With PET-OMAD-S (machine-learned potential), we obtain for HgZn3S3Se (P3m1) a volume of 21.4 Å^3/atom.